Calculated properties

Compound, Symmetry, Functional, Remark, E_f [eV atom⁻¹]
hexagonal Al4 Mg1 Sr1, "P6/mmm, #191", PET-MAD-S 1.6 (machine-learned potential), -, -0.16
Li2PtBr6, P-31m, r²SCAN+rVV10, doubtful: it includes the strain energy of another functional's geometry, -1.19
SrCa2Zn2, I4/mmm, LDA, doubtful: it includes the strain energy of another functional's geometry, -0.06
orthorhombic In2 N4 S1 Se1 Ti8, "Imm2, #44", r2SCAN, -, -1.43
InGa2BP4, Pm, PET-OMAD-S (machine-learned potential), -, -0.20
tetragonal Ga1 Hf2 Zn2, "P4/mbm, #127", SevenNet-l3i5 (machine-learned potential), -, -0.28
tetragonal Ca1 Co4 N4 Sr1, "I422, #97", r²SCAN+rVV10, -, -0.35
monoclinic Ca1 In2 Ni2, "C2/m, #12", HSE06, doubtful: it includes the strain energy of another functional's geometry, -0.27
orthorhombic Cu2 S2 Si1 Te2 Zn1, "Fmm2, #42", r2SCAN, -, -0.39
tetragonal Au2 P1 Sr1, "I4̄m2, #119", r2SCAN, -, -0.75
Ni4Cu3Zn, I4/mmm, SOGGA, doubtful: it includes the strain energy of another functional's geometry, -0.03
BaSrIn2P2, Imma, r2SCAN, -, -0.86